DFT results

Within DFT (PBE), LaZn5 in P6/mmm is found to have a bulk modulus of 71 GPa.

NaCo2S2 in P-3m1 was studied in DFT (r2SCAN), where its density equals 4.03 g/cm³, its cohesive energy equals 3.91 eV/atom and its states at Fermi level equals 0.172 per eV per atom.

Within DFT (r2SCAN), Sr2CrRuO6 (strontium chromium ruthenium oxide) in Cmc21, #36 is found to have a magnetic moment of 0.0 μB/atom.

Within hybrid DFT (HSE06), NaAuF2 in P6222 is found to have a magnetic moment of 0.0 μB/atom.

Within the learned potential PET-MAD, at its own relaxed structure and not DFT's, CuPdTa2S6 in C2/m is found to have a volume in a learned potential, at its own relaxed structure of 16.99 Å³ per atom, a formation energy in a learned potential, at its own relaxed structures of -0.795 eV per atom and an energy above rivals in a learned potential, at its own relaxed structures of 114 meV per atom.

Within r2SCAN+U, LiYVO4 (lithium yttrium vanadium oxide) in P-421m, #113 is found to have a magnetic moment of 0.0 μB/atom.

cubic CsPbF3 in Pm-3m was studied in DFT (PBE), where its magnetic moment equals 0.0 μB/atom.

Within DFT (PBE), the Ti-V compound TiV3 in Fm-3m, #225 is found to have a density of 5.82 g/cm³, an energy above competing phases of 74 meV/atom, a cohesive energy of 5.28 eV/atom and a states at Fermi level of 2.02 per eV per atom.